{"compound": "MoCo3Ni12", "space_group": "P4/mmm", "method": "r²SCAN", "largest spin moment within a sphere [μB]": 2.14}
{"compound": "Ba3ZnRuIrO9", "space_group": "P-3m1", "method": "r²SCAN", "electron mass (in the ab plane) [m_e]": 4.3}
{"compound": "Ba2Zn2F9", "space_group": "Pnma", "method": "HSE", "computed least direct gap [eV]": 0.18}
{"compound": "RbIrSe2", "space_group": "P-3m1", "method": "r2SCAN+rVV10", "nearest neighbours (Ir–Se) [Å]": 2.53, "nearest neighbours (Rb–Se) [Å]": 3.37}
{"compound": "LaHfSbO6", "space_group": "P-31c", "method": "r2SCAN+SOC", "valence spin splitting [meV]": 0.00, "valence spin splitting coefficient α [eV Å]": 0.00, "conduction spin splitting [meV]": 0.00, "conduction spin splitting coefficient α [eV Å]": 0.00}
{"compound": "LiNiInF6", "space_group": "P42nm", "method": "r2SCAN+U", "mean electron effective mass [electron masses]": 0.60}
{"compound": "C16H18N4S2", "space_group": "P21/c", "method": "r2SCAN+rVV10", "electron mass (along b) [m_e]": 4.3, "electron mass (at 4° from [101]) [m_e]": 28}
{"compound": "CsCaScF6", "space_group": "Imma", "method": "r2SCAN shifted to the HSE06 gap", "refractive index at 589 nm (along a)": 1.43, "refractive index at 589 nm (along b)": 1.45, "refractive index at 589 nm (along c)": 1.44}
{"compound": "K2PdBr4Cl2", "space_group": "C2/m", "method": "r2SCAN+rVV10 shifted to the HSE06 gap", "computed onset above band gap [eV]": 0.60, "onset of direct absorption at 10 per μm [eV]": 2.34, "direct absorption at 589 nm [per μm]": 2.3, "efficiency of an ideal solar cell 0.5 μm thick by direct absorption [%]": 14.9}
{"compound": "PdAu6In2", "space_group": "C2/m", "method": "r²SCAN", "mean Bader basin volume (Pd) [Å³]": 16.8, "mean Bader basin volume (Au) [Å³]": 19.0, "mean Bader basin volume (In) [Å³]": 15.4}
{"compound": "MgCuAu2", "space_group": "P4/mmm", "method": "r²SCAN", "states at the Fermi level [per eV per atom]": 0.26}
{"compound": "CaAgBiF6", "space_group": "P42nm", "method": "r²SCAN", "mean Bader charge (Ag) [e]": 0.80, "mean Bader charge (Ca) [e]": 1.69, "mean Bader charge (Bi) [e]": 2.26, "mean Bader charge (F) [e]": -0.79}